First-principles data

HSE12+SOC run on AgAlO2, (100) film, about 11 Å thick, with Cu for the outermost Ag finished: electron affinity (EA) = 3.8 eV
PBEsol run on InAuZrTe3 (P21/m), (010) surface, 4.1 Å film finished: electron affinity (EA) = 4.3 eV
SOGGA run on YCuS₂ (Pnma), (100) slab, 6.6 Å film finished: electron affinity (EA) = 3.3 eV
HSE06 run on RbLi2SbBr6 (R-3), (11-20) surface, 10.3 Å film finished: electron affinity (EA) = 3.6 eV
r2SCAN run on HfPt2O6 (P-31m), (11-20) surface, 10.4 Å film finished: electron affinity (EA) = 6.0 eV
HISS run on LiIrF₆ (R-3), (10-10) slab, 4.5 Å film (remark: doubtful: this k-mesh is coarse for a metal) finished: electron affinity (EA) = 7.5 eV
r2SCAN run on BaGdO₃ (R-3c), (10-10) slab, 7.1 Å film finished: electron affinity (EA) = 4.3 eV
PBEsol run on Sr2LuBiO6 (P21/c), (010) surface, 8.9 Å film finished: electron affinity (EA) = 4.8 eV
r2SCAN run on ordered In₀.₅Ga₁.₅NAs (R3m), (11-20) slab, 5.4 Å film finished: electron affinity (EA) = 4.5 eV
HSE06 run on fluorite ceria, (311) slab, 9.8 Å film finished: electron affinity (EA) = 2.5 eV [lab value: CeO2 (Fm-3m): electron affinity = 4 eV (from conduction band minimum versus vacuum)]
r²SCAN+D3(BJ)-ATM+SOC run on YSI (Pmmn), sheet, 2 layers finished: electron affinity (EA) = 3.7 eV
PBEsol run on antipolar orthorhombic zirconia, (010) slab, 5.0 Å film finished: electron affinity (EA) = 3.6 eV [lab value: ZrO2 (phase not stated): electron affinity = 2.5 eV]
r²SCAN+D3(BJ) run on USb₂O₆ (C2/m), sheet, 2 layers finished: electron affinity (EA) = 4.3 eV
HSE06 run on Cs2AgAuCl2Br4 (I4/mmm), (100) surface, 3.8 Å film finished: electron affinity (EA) = 4.7 eV
PBEsol run on SrAgBi (P6₃mc), (11-20) slab, 4.9 Å film finished: electron affinity (EA) = 3.3 eV
r2SCAN run on AuAsTe (C2/m), (001) slab, 6.6 Å film finished: electron affinity (EA) = 4.4 eV
TM run on Zn₂AlNO₂ (Cmc2₁), (100) slab, 9.5 Å film finished: electron affinity (EA) = 3.6 eV
rVV10 run on ZrPtSSe₃ (Cm), sheet, 2 layers (remark: doubtful) finished: electron affinity (EA) = 5.0 eV
PBEsol+D3(BJ) run on ordered BiOBr₀.₅I₀.₅ (P4mm), sheet, 2 layers (remark: doubtful) finished: electron affinity (EA) = 5.2 eV
PBEsol run on BaCuAs (P213), (001) surface, 13.2 Å film finished: electron affinity (EA) = 2.2 eV
rVV10 run on AsP (P3m1), sheet, 2 layers (remark: doubtful) finished: electron affinity (EA) = 4.9 eV
MS1 run on TlTaF6 (R-3m), (11-20) surface, 11.6 Å film finished: electron affinity (EA) = 3.7 eV
HISS run on In₂AlN₃ (P-3m1), (11-20) slab, 9.4 Å film finished: electron affinity (EA) = 4.5 eV
r2SCAN run on BeHgS2 (Pmn21), (100) surface, 5.5 Å film finished: electron affinity (EA) = 4.0 eV
SOGGA run on In3Ga2As3Sb2 (Imm2), (100) surface, 8.6 Å film finished: electron affinity (EA) = 3.9 eV
r2SCAN run on La₃NPBi (P2₁/m), (010) slab, 8.6 Å film finished: electron affinity (EA) = 2.2 eV
BLYP run on BiInSe₃ (Pnma), (010) slab, 4.1 Å film finished: electron affinity (EA) = 3.9 eV
r2SCAN run on Sr2Bi2O2Te3 (C2/m), (010) surface, 4.2 Å film finished: electron affinity (EA) = 3.1 eV
HISS run on ordered SnS₀.₅Se₁.₅ (Cm), sheet, 1 layer (remark: doubtful) finished: electron affinity (EA) = 5.1 eV
LDA run on MgTiN₂ (R-3m), (11-20) slab, 13.5 Å film finished: electron affinity (EA) = 3.8 eV
r2SCAN run on MnPt₂Se₆, neutral Se-on-Pt antisite (SePt) in a sheet, 27-atom cell finished: electron affinity (EA) = 4.9 eV
PBEsol run on Sc₂Te₃ (scandium(III) telluride) (Fddd), (001) slab, 12.2 Å film finished: electron affinity (EA) = 4.4 eV